First-principles data

Calculations on ordered Mg0.5Cd0.5CoNiIn (P-4m2) (8 GPa) with GGA-PBEsol yield a net moment of 0.00 μB/atom.
With LDA, we obtain for CuFeSb (P4/nmm) (remark: doubtful: it includes the strain energy of another functional's geometry) an energy of formation of 0.10 eV/atom.
Calculations on BaNiS2O8 (R-3) with LDA yield a volume of 11.7 Å³/atom.
With SevenNet-l3i5 (machine-learned potential), we obtain for Sc2FeAl4Sn2 (I4/mmm) (remark: without LO-TO splitting) a top optical phonon of 382 cm-1.